First-principles data

r2SCAN+U shifted to the HSE06 gap run on magnesium iron oxide Mg3FeO4 (P21/m) finished: refractive index at 589 nm at 23° to the c axis = 1.84, refractive index nb at 589 nm = 1.85, RI at 589 nm (vibration direction 34° from a) = 1.86